DFT results

crystal; symmetry; functional; result
Hf4MnN2; Cmcm; r²SCAN; "states at Fermi level with spin-orbit coupling 0.40 per eV per atom; cohesive energy with spin-orbit coupling 6.41 eV/atom"
Ca6Bi3O2; I4/mmm; r2SCAN+rVV10; states at Fermi level with spin-orbit coupling 0.30 per eV per atom
ordered Hf0.5Zr0.5Al; P4/mmm; r²SCAN; "states at Fermi level with spin-orbit coupling 0.65 per eV per atom; cohesive energy with spin-orbit coupling 5.13 eV/atom"
WNi2Rh3; Cmmm; r²SCAN; "states at Fermi level with spin-orbit coupling 0.77 per eV per atom; cohesive energy with spin-orbit coupling 5.53 eV/atom"
Ta5Mo4Ni; P4/mmm; r²SCAN; states at Fermi level with spin-orbit coupling 0.68 per eV per atom
Ta4GaAlB2; P-6m2; r²SCAN; states at Fermi level with spin-orbit coupling 0.22 per eV per atom
FePt2Cu; P4/mmm; r²SCAN; "states at Fermi level with spin-orbit coupling 0.54 per eV per atom; cohesive energy with spin-orbit coupling 4.97 eV/atom"
Ti6Ir5Cu; Immm; r²SCAN; "states at Fermi level with spin-orbit coupling 0.90 per eV per atom; cohesive energy with spin-orbit coupling 6.11 eV/atom"
WNiRhIr; I-4m2; r²SCAN; "states at Fermi level with spin-orbit coupling 0.82 per eV per atom; cohesive energy with spin-orbit coupling 6.18 eV/atom"
Ca3Bi2Sb; P6_3/mcm; r2SCAN+rVV10; states at Fermi level with spin-orbit coupling 0.26 per eV per atom
Sc5ZrAu4; P4/mmm; r²SCAN; states at Fermi level with spin-orbit coupling 0.73 per eV per atom
Ba2AgAu; Amm2; r²SCAN; states at Fermi level with spin-orbit coupling 0.74 per eV per atom
FePdPtZn; I-4m2; r²SCAN; states at Fermi level with spin-orbit coupling 0.31 per eV per atom
Ca4Au5Ga3; Cm; r²SCAN; states at Fermi level with spin-orbit coupling 0.40 per eV per atom
Y3Mg3PtZn2; P-62m; r²SCAN; "states at Fermi level with spin-orbit coupling 1.03 per eV per atom; cohesive energy with spin-orbit coupling 3.35 eV/atom"
Pd2PtZn8; C2/m; r²SCAN; states at Fermi level with spin-orbit coupling 0.26 per eV per atom